Computed values

Formula & System & Method & Remark & Result \\
\hline
Mg at the Σ9 (221)[1-10] symmetric tilt grain boundary in bcc Mo & 1.12 solute atoms per nm² & GGA-PBEsol & the same calculation in r2SCAN missed its lab check & segregation energy from its most stable site in bulk Mo (negative if bound) (most stable site) -0.87 eV \\
C diffusion along the coincidence interface of Mo(110) with TiN(001) & matched at 12:10 surface cells, rotated by 26.2°, TiN strained by -1.9% and -4.1% & RPBE & the same calculation in r2SCAN missed its lab check; an idealized interface & segregation energy from its most stable site in bulk Mo (negative if bound) -2.40 eV \\